B3LYP-D4/C-PCM with no outer waters gives aqueous [Fe(CN)6]⁴⁻ (octahedral, singlet, ligand bound by 6 C; ligand, in any protonation state: cyanide) a highest harmonic wavenumber of 2180 cm-1. transition-state theory on r2SCAN+rVV10 predicts that the reaction Mo(NMe2)4 → Mo(NMe2)3* + NMe2* (Mo(NMe2)4 = tetrakis(dimethylamido)molybdenum) at a full inhibitor layer of acetic acid (bound by AcOH → C2H3O2* + ½ H2; 7.4 per nm²) on pristine W(110) (cell footprint 1.48 nm², gas pressure set to 10 Pa) (remark: not checked against measurements; from a constrained structure, not a true saddle; the final products' energy is unknown; the inhibitors move aside, over an unknown barrier; with estimated vibrations) has a log10 of the net rate per site in s⁻¹, ignoring competing reactions (150 °C) of -92.0, a log10 of the net rate per site in s⁻¹, ignoring competing reactions (250 °C) of -75.6 and a log10 of the net rate per site in s⁻¹, ignoring competing reactions (350 °C) of -64.4. HSE06 on r2SCAN geometries predicts that a Zn atom (bonded to 4 O; 2.74 Å from the defect) at an O vacancy holding one H (charge -1; as H on metal; the missing O was bonded to 2 In and 2 Zn; nearest metals Zn at 1.6 Å, In at 1.9 Å, Zn at 2.3 Å, In at 2.8 Å and Zn at 3.5 Å) in amorphous multicomponent oxide with In, Ga and Zn cations in a mole ratio of 1:1:2 (remark: such values missed their lab check; a learned potential made the glass; metals trap two of the electrons, and in HSE06 such forms are almost never as stable as charge +1) has a quadrupole coupling C_Q of ⁶⁷Zn of 19.8 MHz. ωB97M-V//ωB97X-D3(BJ) predicts that the reactant complex of the gas-phase ligand exchange WO2Cl2 + AlH3 → WH(O)2Cl + AlH2Cl (singlet) (remark: not checked against measurements) has an enthalpy at 298 K relative to the separated reactants of -136.2 kJ/mol.